Q: What does HSE06, with r2SCAN's spin-orbit correction give for CaAl2Ge2O8 in P-3, #147?
A: The calculated band gap in the photodiode is 5.67 eV.

Task: estimate the Meep, on r2SCAN result for Sc5Ir2Ga5 in Immm.
Answer: wire-grid extinction ratio at 365 nm 30.8 dB and wire-grid transmittance at 365 nm 65 %